Task: estimate the r2SCAN result for SrCuTe2 (P2_1/c).
Answer: density 6.03 g/cm³, cohesive energy 3.48 eV/atom and states at Fermi level 0.058 per eV per atom

Task: estimate the r2SCAN result for Ta2Nb2Pd (I4/mmm).
Answer: density 12.44 g/cm³, energy above competing phases 95 meV/atom, cohesive energy 6.62 eV/atom and states at Fermi level 1.07 per eV per atom

Q: What does r2SCAN give for Mo3Rh4 (Immm)?
A: The density is 11.52 g/cm³, the energy above competing phases is 44 meV/atom, the cohesive energy is 5.70 eV/atom and the states at Fermi level is 0.77 per eV per atom.

Q: What does r²SCAN+U give for CeCrF6 (P312)?
A: The density is 4.22 g/cm³ and the energy above competing phases is 66 meV/atom.

Q: What does r2SCAN give for PdAu4 (R-3m)?
A: The density is 17.48 g/cm³, the energy above competing phases is 34 meV/atom, the cohesive energy is 3.60 eV/atom and the states at Fermi level is 0.34 per eV per atom.

Q: What does r2SCAN give for Cs2Ag3Bi2 (R-3m)?
A: The density is 5.16 g/cm³, the energy above competing phases is 225 meV/atom and the states at Fermi level is 1.03 per eV per atom.

Task: estimate the r2SCAN result for Ag2Ga2SeS3 (C2).
Answer: density 4.94 g/cm³, energy above competing phases 3 meV/atom and cohesive energy 3.45 eV/atom

Q: What does r²SCAN+rVV10 give for NaLi2AsO4 (Pmn2_1)?
A: The density is 3.25 g/cm³, the energy above competing phases is -12 meV/atom and the cohesive energy is 4.39 eV/atom.

Task: estimate the r²SCAN+rVV10 result for Cs2ZrTe3O12 (R-3m).
Answer: density 5.62 g/cm³, energy above competing phases -104 meV/atom and cohesive energy 4.59 eV/atom

Experimentally, BaCa(CO3)2 (P21/m) has a density of 3.71 g/cm³ (barytocalcite).
Task: estimate the r2SCAN result for BaCa(CO3)2 (P21/m).
Answer: density 3.70 g/cm³, energy above competing phases -3 meV/atom and cohesive energy 6.08 eV/atom

Task: estimate the r2SCAN result for Y2ZrO5 (Pnma).
Answer: density 5.31 g/cm³, energy above competing phases 85 meV/atom and cohesive energy 7.28 eV/atom

Task: estimate the r²SCAN+rVV10 result for EuZn5 (P6/mmm).
Answer: density 7.71 g/cm³, energy above competing phases -20 meV/atom, cohesive energy 2.10 eV/atom and states at Fermi level 0.47 per eV per atom